{"compound": "orthorhombic CsAsO3", "space_group": "Pmmn", "method": "r2SCAN", "density [g/cc]": 4.302, "⟨d_NN⟩ [Å]": 1.925, "lattice parameter a [Å]": 5.517, "b-axis length [Å]": 6.138, "length of lattice vector c [Å]": 5.832, "average distance between As and its 3 nearest neighbours [Å]": 1.637}
{"compound": "orthorhombic V6MoW3", "space_group": "Amm2", "method": "r2SCAN", "density [g/cc]": 11.16, "⟨d_NN⟩ [Å]": 2.632, "lattice parameter a [Å]": 4.325, "b-axis length [Å]": 4.333, "length of lattice vector c [Å]": 15.13, "mean first-shell distance ⟨R⟩ for the V site [Å]": 2.775}
{"compound": "trigonal In2Al2PAs3", "space_group": "P3m1", "method": "r2SCAN", "density [g/cc]": 4.494, "⟨d_NN⟩ [Å]": 2.472, "lattice parameter a [Å]": 4.119, "length of lattice vector c [Å]": 13.56, "average nearest-neighbor distance at the 4-coordinate As site [Å]": 2.541}
{"compound": "monoclinic Nb2S5", "space_group": "P21/m", "method": "r²SCAN+D3(BJ)", "density [g/cc]": 3.553, "⟨d_NN⟩ [Å]": 2.273, "lattice parameter a [Å]": 7.909, "b-axis length [Å]": 4.718, "length of lattice vector c [Å]": 8.672, "conventional unit cell angle β [deg]": 91.54}